{"compound": "Al₄GaBP₆", "space_group": "P1, no. 1", "system": "neutral phosphorus monovacancy (site 4 of 6), 24-atom supercell, referenced to the pure elements", "method": "PET-OMat-S+D3(BJ) (machine-learned potential)", "energy of formation [eV]": 3.18}
{"compound": "Y₈PSe₄S₃", "space_group": "R3̄m, no. 166", "system": "neutral interstitial carbon, 32-atom supercell, referenced to the pure elements", "method": "PET-OMat-S (machine-learned potential)", "energy of formation [eV]": 2.27}
{"compound": "Ga₄NP₃", "space_group": "P3m1, no. 156", "system": "neutral phosphorus-on-gallium antisite defect (site 2 of 4), 32-atom supercell, referenced to the pure elements", "method": "hybrid DFT (HSE06)", "remark": "doubtful: it includes the strain energy of another functional's geometry", "energy of formation [eV]": 1.77}
{"compound": "Zn₂SnCs₂Te₄", "space_group": "P1̄, no. 2", "system": "neutral zinc monovacancy, 27-atom supercell, referenced to the pure elements", "method": "r2SCAN-L", "remark": "doubtful: it includes the strain energy of another functional's geometry", "energy of formation [eV]": 1.00}
{"compound": "AlGa₅InAs₇", "space_group": "R3m, no. 160", "system": "neutral gallium monovacancy (site 2 of 5), 42-atom supercell, referenced to the pure elements", "method": "PET-OMat-S (machine-learned potential)", "energy of formation [eV]": 3.03}
{"compound": "SrAu2ZnGa", "space_group": "I-4m2", "system": "neutral Sr interstitial, 25-atom cell, from the pure elements", "method": "DFT (r2SCAN)", "energy of formation [eV]": 1.88}
{"compound": "Ga₂PdRhLa", "space_group": "P4/nmm, no. 129", "system": "neutral palladium-on-rhodium antisite defect, 30-atom supercell, referenced to the pure elements", "method": "PET-OMat-S (machine-learned potential)", "energy of formation [eV]": 0.09}
{"compound": "Mo₄SSe₄Te₃", "space_group": "Cm, no. 8", "system": "neutral molybdenum-on-selenium antisite defect (site 4 of 4), 24-atom supercell, referenced to the pure elements", "method": "vdW-DF2", "remark": "doubtful: it includes the strain energy of another functional's geometry", "energy of formation [eV]": 4.15}
{"compound": "Ru₇Nb₂Ta₂Ti₃", "space_group": "Pm, no. 6", "system": "neutral ruthenium monovacancy (site 3 of 7), 28-atom supercell, referenced to the pure elements", "method": "r2SCAN+SOC", "remark": "doubtful: it includes the strain energy of another functional's geometry", "energy of formation [eV]": 2.38}
{"compound": "Zn₃MgSi₂O₈", "space_group": "C2, no. 5", "system": "neutral magnesium-on-zinc antisite defect (site 1 of 2), 28-atom supercell, referenced to the pure elements", "method": "DFT-LDA", "remark": "doubtful: it includes the strain energy of another functional's geometry", "energy of formation [eV]": -2.73}
{"compound": "NiNbBaAs₂", "space_group": "I4̄m2, no. 119", "system": "neutral arsenic monovacancy, 25-atom supercell, referenced to the pure elements", "method": "hybrid DFT (HSE06)", "remark": "doubtful: it includes the strain energy of another functional's geometry", "energy of formation [eV]": 3.50}
{"compound": "IrRuMgGe", "space_group": "F4̄3m, no. 216", "system": "neutral ruthenium-on-iridium antisite defect, 32-atom supercell, referenced to the pure elements", "method": "DFT (PBEsol)", "energy of formation [eV]": 0.61}